Computed values

[LAK on r²SCAN geometries] amorphous In-Ga-O with In:Ga = 3:1, Ga atom (bonded to 5 O at 1.89 to 2.24 Å), sample 2, generated by quenching, no defect introduced (remark: such values missed their lab check; a learned potential made the glass): ⁷¹Ga quadrupole coupling C_Q (eQV_zz/h) = -14.7 MHz
[PBE0-D3(BJ)//ωB97X-D3(BJ)] gaseous ZrCl(OH)3, name: chlorotrihydroxozirconium (remark: not checked against measurements; the ion is at best metastable; a dipole-bound anion wouldn't show in this basis): EA_adiab = -0.01 eV
[PBEsol] fully passivated Ge(100)-2×1 with one OH on each dimer atom along one side of the row and one H on each along the other, band of the Hf-Cl stretch of Cl bonded to Hf (the lower in wavenumber of 2 such; one mode per cell) at the reacting site after the step O-H* + HfCl4 → O-HfCl3* + HCl, 1.3 nm² surface cell (remark: the product may have lower forms): vibrational frequency in the harmonic approximation = 299 1/cm
[PBEsol] diffusion of Ge along the fcc Al Σ5 (210)[001] symmetric tilt GB (remark: the same calculation in r2SCAN missed its lab check): segregation energy relative to the most stable site in bulk Al (negative = favourable) = -0.30 eV
[LC-ωPBE-D3(BJ)/SMD//B3LYP-D4 with no outer waters] reaction [SiO2(OH)2]²⁻ + C2H5NO2 ⇌ [SiO(C2H3NO2)(OH)2]²⁻ + H2O in aqueous solution, ligand, in any protonation state: acetohydroxamate (remark: not checked against measurements, and ωB97M-V/SMD's mean absolute error on binding constants is 8.1 log units): log_10 K (25 °C) = 3.3
[r²SCAN] Si vacancy near the interface of HfO2/SiO2 on Si0.75Ge0.25(001) strained to Si, 1.7 Å into the Si0.75Ge0.25 from interface 1, the upper (001) face of Si0.75Ge0.25 against SiO2, at a site bonded to 1 Ge + 3 Si, Fermi level at the VBM of Si0.75Ge0.25, against Si (remark: one site in one model; a nearby site is lower; a lower state of another sort isn't counted; includes a wider rearrangement of the stack; not checked against measurements): E^f (q = 0) = 3.16 eV
[DD-PBE0] N on O's site in amorphous In-Ga-Zn oxide (In:Ga:Zn = 2:1:3), mean over sites (remark: a learned potential made the glass; not checked against measurements, and a related check on crystals missed): transition level ε(+/-) measured down from the CBM = 0.94 eV, transition level ε(+/-) measured from the VBM = 2.05 eV
[r²SCAN+rVV10 on rescaled r²SCAN geometries] molybdenum (Im-3m, cubic), bromine at an interstitial site, P_Br2 = 1 bar, solid solution only, compounds not considered (remark: not checked against measurements; the small cell strains the interstitial, raising its energy): log10 of the bromine solubility (atoms per host atom) at 100 °C = -120.0, log10 of the bromine solubility (atoms per host atom) at 400 °C = -68.3, log10 of the bromine solubility (atoms per host atom) at 800 °C = -44.2
[ωB97M-V//ωB97X-D3(BJ)] the gas-phase abstraction SiH2Cl2 + NH2 → SiHCl2 + NH3: reaction enthalpy ΔH_r (298 K) = -61.2 kJ mol⁻¹, ΔG_rxn (100 °C, 1 bar) = -64.0 kJ mol⁻¹, ΔG_rxn (200 °C, 1 bar) = -64.6 kJ mol⁻¹, ΔG_rxn (300 °C, 1 bar) = -65.1 kJ mol⁻¹, ΔG_rxn (400 °C, 1 bar) = -65.6 kJ mol⁻¹
[LAK + Boltzmann transport with a constant relaxation time] Heusler Ni2ZnGe, structure optimized with r2SCAN (remark: the same calculation in r2SCAN missed its lab check on Hall coefficients for a constant mean free path): low-field Hall coefficient R_0 at T = 295 K = 0.556 ×10⁻¹⁰ m³/C
[transition-state theory on HSE06-D3(BJ)//r²SCAN+rVV10] amorphous Ta2O5 surface bearing 4.7 OH groups per nm², reaction HfI4 → HfI3* + I*, 1.27 nm² surface unit cell, gas-phase pressure of 10 Pa (remark: r2SCAN+rVV10 missed its lab check on sticking probabilities; a lower path may exist; includes a surface proton's move; one patch of a glass that a learned potential made; the product can fall back, so it assumes a further step that takes 1 s; the saddle covers only part of the step; the slab has a lower form; with estimated vibrations): log10 of the site-normalized net reaction rate in s⁻¹ at 150 °C, with competing channels neglected = -6.2, log10 of the site-normalized net reaction rate in s⁻¹ at 250 °C, with competing channels neglected = -5.3, log10 of the site-normalized net reaction rate in s⁻¹ at 350 °C, with competing channels neglected = -4.7, log10 of the site-normalized net reaction rate in s⁻¹ at 450 °C, with competing channels neglected = -4.3
[RPBE//rev-vdW-DF2] *(CH3)3CNH2 → *CH3C(CH2)(CH3)NH2 + *H on the N/Ti-terminated TiN(100) facet: activation energy from the adsorbed reactant = 1.60 eV, apparent activation energy relative to the gas-phase reactant = 1.50 eV
[r²SCAN] β-silicon nitride (P63/m, hexagonal), iron at an interstitial site, total magnetization (μB): 4 for q = +2, 3 for q = +1 (remark: such values missed their lab check): luminescence band width at 0 K for capture of an electron by the defect with charge +2 = 0.53 eV
[HSE06] zincite (zinc oxide), ruthenium replacing zinc, charge +1, spin 5/2, about C3v symmetry, nucleus: Zn with 4 O at 1.95 to 2.02 Å, 3.29 Å from the atom with the most spin, mean of 3 alike: C_Q(⁶⁷Zn) = 11.2 MHz, η = 0.11, site spin magnetisation (Voronoi-cell integration) = 0.006 electrons, atomic p spin population ρ_p (PAW sphere) = 0.001 electrons, d contribution to the site's PAW-sphere spin magnetisation = 0.004 electrons
[one-shot HSE06 on r²SCAN+rVV10 orbitals and geometries] a free-standing (01-12) film of 3 cation layers cut from α (corundum, R-3c) Al2O3, indexed on a 4.8 × 4.8 × 13.0 Å cell, bare (remark: not checked against measurements; the k-mesh can miss a band edge): surface ionization potential on the side where the vacuum level lies higher = 8.56 eV, ionization energy (IE) on the side with the lower vacuum energy = 6.68 eV, electron affinity (EA) at the higher-vacuum-level face = 3.54 eV, electron affinity (E_vac − E_C), lower-E_vac surface = 1.66 eV, calculated E_gap (counting any surface states) = 5.02 eV
[r²SCAN+rVV10] Si(111):CH3 (one CH3 bound to each first-layer Si), etch step (*Si)3Si(CH3) + HCl(g) → (*Si)2SiCl(CH3) + *SiH (HCl breaking the Si-Si back bond), cell area 1.15 nm² (remark: not checked against measurements): adsorption energy of the pre-reaction complex (negative if exothermic) = -0.15 eV, energy change on forming the product from the separated reactants = 0.94 eV